DFT results

The recoil ejection of O from the surface of (111)-oriented copper with 9.1 × 10¹⁴ oxygen atoms/cm² added to its bare surface (individual trajectory of oxygen recoiling perpendicularly outward from 1.45 Å below the slab's highest atom, initial kinetic energy 7.426 eV, 4 O–Cu bonds to the surface, 0 K, 0.66 nm² cell) was studied in r2SCAN molecular dynamics, where its force on O at 5.8 fs (positive back toward the surface) equals 2.53 eV/Å, its force on O at 12.15 fs (positive back toward the surface) equals 2.93 eV/Å, its force on O at 18.14 fs (positive back toward the surface) equals 2.02 eV/Å, its force on O at 26.28 fs (positive back toward the surface) equals 1.82 eV/Å, its force on O at 35.59 fs (positive back toward the surface) equals 1.36 eV/Å and its force on O at 46.14 fs (positive back toward the surface) equals 1.06 eV/Å.